Formula	System	Method	Remark	Trap energy E$_{T}$ − E$_{V}$ for the -1/-2 transition, with respect to the In$_{0.5}$Ga$_{0.5}$As valence band [eV]
interstitial O near the Al$_{2}$O$_{3}$/As-terminated In$_{0.5}$Ga$_{0.5}$As(001) interface	0.4 Å into the In0.5Ga0.5As from interface 1, the upper As-terminated (001) face of In0.5Ga0.5As against Al2O3, bonded to 3 Al at charge 0, bonded to 3 Al at charge -2	r²SCAN	one site in one model; one charge is only metastable; the glass itself may hold the carrier; the defect moves or rebonds away from this site; its depth differs with its charge; the same calculation in HSE06 missed its lab check	0.30